Calculated properties

r²SCAN predicts that HfTa3C4 in Pm-3m, #221 has a bulk modulus of 316 GPa. r²SCAN predicts that Be3In2Te4 in I-4m2, #119 has a bulk modulus of 47 GPa. r²SCAN predicts that Mg3MoO6 in R-3, #148 has a bulk modulus of 146 GPa. GGA-PBEsol gives Ni3GaGe2 in P6/mmm, #191 a bulk modulus of 156 GPa. r2SCAN+U gives CaTiO2 in P6_3/mmc, #194 a bulk modulus of 172 GPa. GGA-PBEsol predicts that La4Ir6O19 in I23, #197 has a bulk modulus of 102 GPa. r2SCAN+U gives ZnNi4O5 in R-3m, #166 a bulk modulus of 209 GPa. GGA-PBEsol predicts that ScNb2GeC in Cmcm, #63 has a bulk modulus of 178 GPa. r²SCAN predicts that ordered Hf0.75Zr0.25N in P6_3/mmc, #194 has a bulk modulus of 272 GPa. r2SCAN+U predicts that LuCu2ScO4 in P-3m1, #164 has a bulk modulus of 139 GPa. r²SCAN predicts that Ca2Ru2O7 in P2_1, #4 has a bulk modulus of 138 GPa. r²SCAN predicts that NaTaTeO6 in Imma has a bulk modulus of 127 GPa.